Calculated properties

ZnAgMgSr (R3m), neutral Ag-on-Mg antisite defect (AgMg), periodic cell with 32 atoms; SG4; DOS within ~0.4 eV of E_F: 0.546 states/eV per atom
NbWIr6 (P-6m2), neutral Ir vacancy (site 1 of 2), 24-atom cell; HSE06; DOS within ~0.4 eV of E_F: 0.346 states/eV per atom